crystal	symmetry	functional	theoretical least direct gap [eV]
orthorhombic Rb$_{2}$SnO$_{3}$	Cmcm	HSE06 hybrid DFT	4.01